Calculated properties

the lithium tantalum nitride Li<sub>2</sub>Ta<sub>3</sub>N<sub>5</sub> (C2/m) was studied in r²SCAN, where its volumetric mass density equals 10.49 g/cm^3, its E<sub>compound</sub> − E<sub>competing</sub> phases equals 20 meV atom⁻¹, its cohesion energy equals 6.39 eV/atom and its N(E<sub>F</sub>) equals 0.15 per eV per atom.